Q: What does HSE06 hybrid DFT give for Sc2RuTe2 [I-42d]?
A: The theoretical band gap is 0.00 eV.

Task: estimate the HSE06 hybrid DFT result for InGaAs2 [I-42d].
Answer: theoretical band gap 0.76 eV
Measurements on Ga0.5In0.5As (alloy, F-43m) find a band gap of 0.72 eV (polycrystal, 300 K, direct, n = 5e16 to 2.5e18 cm-3, photoconductivity).

Q: What does HSE06 hybrid DFT give for AcInO3 [Pnma]?
A: The theoretical band gap is 3.96 eV.

Task: estimate the r2SCAN+rVV10 result for ErHo₂B₆ [P6/mmm] (remark: 4f levels left out).
Answer: theoretical band gap 0.00 eV